Simulation summary

Task: estimate the HSE06 result for oxygen interstitial close to the amorphous Al2O3/amorphous InGaZn4O7 interface (0.7 Å into the amorphous Al2O3 from interface 1, bonded to 1 Al + 3 Zn at charge +1, bonded to 1 Al + 1 Ga + 1 Zn at charge -2) (remark: one site in one model; this method missed its lab check).
Answer: isotropic O-17 hyperfine coupling constant of the atom with the largest spin density, charge state -1 -32.4 MHz

Task: estimate the HSE06 result for O interstitial near the interface of noncrystalline SiO2 on noncrystalline InGaZnO4 (model 2) (at a depth of 1.1 Å in amorphous SiO2 from interface 2, bonded to 1 In + 1 O for q = +1 and to 3 In for q = -2) (remark: one site in one model; the defect moves or rebonds away from this site; this method missed its lab check).
Answer: isotropic O-17 hyperfine coupling constant of the atom with the largest spin density, charge state -1 -42.1 MHz